First-principles data

Formula, Method, Remark, Adsorption energy from the free atom (negative if bound) [eV]
one adsorbed Ni atom on the bare (110) surface of GaAs, r2SCAN+rVV10, "this method missed its lab check on metal adatoms; the adatom is metastable, as it's lower once it enters or rearranges the surface", -2.601
lone W ad-atom on Ir(110), DFT (PBEsol), the same calculation in r2SCAN+rVV10 missed its lab check on metal adatoms, -8.648
single W adatom on the Al(111) surface whose outermost layer is one-quarter Cu, DFT (PBEsol), "the same calculation in r2SCAN+rVV10 missed its lab check on metal adatoms; a lower site may have been missed; the adatom is metastable, as it's lower once it enters or rearranges the surface; the added element's arrangement is assumed", -4.035
lone Zn ad-atom on Ru(10-10), DFT (PBEsol), the same calculation in r2SCAN+rVV10 missed its lab check on metal adatoms, -2.301
single Pd adatom on one-layer WSe2, r2SCAN+rVV10, this method missed its lab check on metal adatoms, -2.251
"Co/Cu(110) (single adatom, 3% biaxial tensile strain)", RPBE, "the same calculation in r2SCAN+rVV10 missed its lab check on metal adatoms; the adatom is metastable, as it's lower once it enters or rearranges the surface", -3.019
lone Ga ad-atom on Ni(100), r2SCAN+rVV10, this method missed its lab check on metal adatoms, -4.134